{"compound": "an extra Cu atom in amorphous TiB2", "system": "relaxed from the largest voids, mean over sites", "method": "PBEsol on r2SCAN geometries", "remark": "not checked against measurements; a learned potential made the glass; the glass settled further at some sites", "formation energy in the Cu-rich limit (bulk Cu reference) [eV]": -0.21}
{"compound": "Al atom inserted into amorphous HfSiO4", "system": "q = +3, midgap Fermi level, mean over the most stable site in each supercell", "method": "r²SCAN", "remark": "not checked against measurements; a learned potential made the glass", "formation energy in the Al-rich limit (bulk Al reference) [eV]": -2.47, "dissolution energy with respect to a free Al atom [eV]": -6.06}
{"compound": "Pt (platinum)", "space_group": "Fm-3m, #225", "system": "one boron atom captured by a single vacancy, B coordinated by 5 Pt, vacancy formation energy included, B from B2H6 releasing H2", "method": "PBEsol on rescaled r2SCAN geometries", "remark": "not checked against measurements; run without spin, though r2SCAN would give the crystal moments", "solution energy without ZPE correction [eV]": 0.45, "ZPE-corrected solution energy (ZPE from r2SCAN) [eV]": 0.12}
{"compound": "amorphous organosilicate dielectric (SiCOH) averaging 0.67 methyl groups per silicon atom (simulated as Si27C18O45H54)", "system": "one NH3 molecule, most stable site in a single supercell, center 3.16 Å from the nearest unperturbed host atom, shortest guest–host distance d(H–O) = 2.34 Å", "method": "PBE0-D3(BJ) on r2SCAN+rVV10 geometries", "remark": "not checked against measurements; the glass is a bond-switching model", "E(host + dissolved gas) − E(host) − E(free gas) [eV]": -0.41}
{"compound": "RuTi", "space_group": "Pm-3m, #221", "system": "substitutional Al impurity at the Ti site, chemical potentials bounded by the elemental phases or spontaneous vacancy formation, competing compounds not considered", "method": "RPBE on r2SCAN geometries", "remark": "not checked against measurements", "Al impurity formation energy in the Ru-rich limit, referenced to bulk Al [eV]": -1.87, "Al impurity formation energy in the Ti-rich limit, referenced to bulk Al [eV]": -0.38}
{"compound": "amorphous Si28B24N54C8H10 cell representing SiBCN with 8 at.% H", "system": "one HF molecule, most stable site in a single supercell, center 2.58 Å from the nearest unperturbed host atom, shortest guest–host distance d(H–N) = 1.60 Å", "method": "PBE0-D3(BJ) on r2SCAN+rVV10 geometries", "remark": "not checked against measurements; the glass is a bond-switching model; for the intact gas, which may also react with the glass", "E(host + dissolved gas) − E(host) − E(free gas) [eV]": -0.75}
{"compound": "Ta2AlC", "space_group": "P6_3/mmc, #194", "system": "H bound to the Al vacancy, H coordinated by 3 Ta, vacancy formation energy included, H referenced to H2 gas and removed Al to elemental Al", "method": "RPBE on rescaled r2SCAN geometries", "remark": "not checked against measurements", "solution energy without ZPE correction [eV]": 2.06, "ZPE-corrected solution energy (ZPE from r2SCAN) [eV]": 2.13}
{"compound": "amorphous-phase ZrO2", "system": "one N2 molecule, most stable site in a single supercell, center 2.19 Å from the nearest unperturbed host atom, shortest guest–host distance d(N–O) = 2.28 Å", "method": "rev-vdW-DF2 on r2SCAN+rVV10 geometries", "remark": "not checked against measurements; a learned potential made the glass; for the intact gas, which may also react with the glass", "E(host + dissolved gas) − E(host) − E(free gas) [eV]": 1.27}